[GGA-PBEsol] Ag₄CuIrNi₆ (space group Imm2): density of states within about 0.4 eV of the Fermi level = 1.297 states/eV per atom, spin polarisation near the Fermi level = -25.45 %, largest spin moment on one atom = 0.441 μB, energy of mixing from IrNi6Cu5 and IrNi6Ag5 in the Immm structure = 26.66 meV/atom